First-principles data

Crystal; Case; Theory; Remark; Log10 of the uptake rate on TiSi2(001) over that on SiO2 (150 °C); Log10 of the uptake rate on TiSi2(001) over that on SiO2 (250 °C); Log10 of the uptake rate on TiSi2(001) over that on SiO2 (350 °C)
adsorbate-free C54-TiSi₂(001) with respect to amorphous SiO₂ with 4.1 surface OH groups/nm²; "initial uptake of HfCl4 after the inhibitor trimethoxy(propyl)silane (100 Pa; a full layer wherever it stays), precursor at 10 Pa"; transition-state theory on rev-vdW-DF2//r2SCAN+rVV10 (no better than guessing on published processes); "this method missed its lab check on sticking probabilities; first steps on ideal surfaces, not a film's selectivity; one patch of a glass that a learned potential made; the slab has a lower form; this approach missed its lab check on selectivity; uptake on TiSi2(001) is rough"; 0.1; 0.4; 1.0